Computed values

- elementary step Ta(HBr)(NH)Br3(ad) → Ta(NH)Br3(ad) + HBr(ad) on ε-TaN(10-11) terminated by N atoms: harmonic transition-state theory on RPBE//rev-vdW-DF2 log₁₀ of the forward rate constant kf (s⁻¹) at 200 °C 13.0, log₁₀ of the forward rate constant kf (s⁻¹) at 300 °C 13.1, log₁₀ of the forward rate constant kf (s⁻¹) at 400 °C 13.1, log10 of the reverse rate constant in s⁻¹ at 300 °C, per site at unit coverages 5.5